Task: estimate the SCAN result for BiP3Sb2Sc6 in C2/m, No. 12.
Answer: density of states within about 0.4 eV of the Fermi energy 0.254 states/eV per atom

Q: What does DFT-PBEsol give for AsBiIr2S2 in P21, No. 4?
A: The V/N is 17.7 Å³/atom.

Task: estimate the r2SCAN+SOC result for BaRh2In9 in P6/mmm.
Answer: density of states within about 0.4 eV of the Fermi energy 0.257 states/eV per atom

Q: What does SG4 give for the point defect V_Ti^0 in ordered Zr0.75Ti0.25As in P3m1, No. 156 (32-site supercell)?
A: The density of states within about 0.4 eV of the Fermi energy is 0.419 states/eV per atom.

Q: What does DFT (LDA) give for a (110)-oriented surface of Co2ScTi in Fm-3m, No. 225 (d_slab = 6.4 Å) (remark: doubtful)?
A: The density of states within about 0.2 eV of the Fermi energy is 0.819 states/eV per atom.

Task: estimate the DFT-r2SCAN result for a (10-10)-oriented surface of AuCuRh2Sc4 in R-3m, No. 166 (d_slab = 5.3 Å).
Answer: density of states within about 0.2 eV of the Fermi energy 0.790 states/eV per atom

Task: estimate the DFT-r2SCAN result for the point defect V_Au^0 in AuCu2Mg in P4/mmm, No. 123 (32-site supercell).
Answer: density of states within about 0.4 eV of the Fermi energy 0.289 states/eV per atom

Q: What does MACE-MPA-0 (machine-learned potential) give for the point defect Zr_V^0 in Rh6VZr in P4/mmm, No. 123 (32-site supercell, all Δμ = 0 relative to the elemental phases)?
A: The defect formation enthalpy ΔH_f is -1.02 eV.